DFT results

Task: estimate the r2SCAN result for a Zn atom (with a share of the trapped electrons; neighbours O at 1.97, 2.13 and 2.17 Å; nearest metal In at 2.63 Å; 1.83 Å from the defect) at an O vacancy holding one H (charge -1; as H on metal; the missing O was bonded to 2 In, 1 Ga and 1 Zn; nearest metals Zn at 1.8 Å, In at 1.8 Å, Ga at 1.9 Å, In at 2.7 Å and Ga at 3.3 Å) in melt-quenched amorphous InGaZnO$_4$ (quench rate 270 K/ps) (remark: not checked against measurements; a learned potential made the glass; it may ionize in a larger cell; metals trap two of the electrons, and in HSE06 such forms are almost never as stable as charge +1; includes a lasting rearrangement of the glass; without the cell's charged background, about 0.2 eV higher per unit of positive charge; with the core hole its sign may differ).
Answer: initial-state zinc 1s core-electron binding energy minus its mean value in the film without defects 0.52 eV and ΔE$_B$(Zn 1s, initial state) with respect to the same site in the defect-free cell 0.17 eV